First-principles data

SnPbAuI7 in P1 by HSE06 (remark: doubtful: it includes the strain energy of another functional's geometry) => ΔE_mix vs. P-1 Pb2AuI7 and P-1 Sn2AuI7 -1.490 meV/atom